Simulation summary

amorphous HfO2 with 6.7 OH/nm², reaction O-H* + Hf(NMe2)4 → O-Hf(NMe2)3* + HNMe2 (Hf(NMe2)4 = tetrakis(dimethylamido)hafnium) at a full inhibitor layer of 1,2,4-triazole (bound by triazole + OH* → C2H2N3* + H2O; 4.2 per nm²), less one molecule per cell,, supercell area of 1.19 nm² by r²SCAN+rVV10 (remark: one patch of a glass that a learned potential made) → Bader charge of the reacting Hf atom at the transition state 2.48 e, Bader charge of the reacting N atom at the transition state -1.24 e
OH-terminated SiO2(101) (α-cristobalite, single silanols, 4.9 OH nm⁻²), etch step (*O)3HfF + HF(g) → (*O)2HfF2···*OH (HF adding across the Hf-O back bond; Hf in place of the reacting Si atom), in-plane cell area of 1.63 nm² by r²SCAN+rVV10 (remark: charges from the smooth valence density) → Bader charge of the reacting Hf atom at the transition state 2.67 e, Bader charge of the reacting O atom at the transition state -1.47 e, Bader charge of the reacting F atom at the transition state -0.76 e, Bader charge of the reacting H atom at the transition state 0.73 e
bare Ru(0001), reaction HfCl4 → HfCl3* + Cl* at a full inhibitor layer of ethanol (bound by EtOH → C2H5O* + ½ H2; 5.7 per nm²), less one molecule per cell,, 1.57 nm² cell by r²SCAN+rVV10 (remark: an unconfirmed saddle; the inhibitors move aside, over an unknown barrier) → Bader charge of the reacting Hf atom at the transition state 2.35 e, Bader charge of the reacting Cl atom at the transition state -0.57 e
bare W(110) surface, reaction HfCl4 → HfCl3* + Cl* at a full inhibitor layer of HCOOH (bound by HCOOH → CHO2* + ½ H2; 7.4 per nm²), less one molecule per cell,, supercell area of 1.48 nm² by r²SCAN+rVV10 → Bader charge of the reacting Hf atom at the transition state 2.55 e, Bader charge of the reacting Cl atom at the transition state -0.63 e